First-principles data

1. the product complex of the gas-phase ligand exchange InF3 + GeH4 → InHF2 + GeH3F, singlet: ωB97X-D3(BJ) Ge-F distance (bond that the reaction forms) 1.82 Å, Ge-F Mayer bond order (bond that the reaction forms) 0.68